Simulation summary

With PBEsol, we obtain for the Mg solute–vacancy exchange jump into a neighboring Ta site of cubic Ta in Im-3m (jump distance 2.86 Å, fractional displacement (0.5, 0.5, 0.5)) (remark: not checked against measurements) a migration energy Em of 0.55 eV.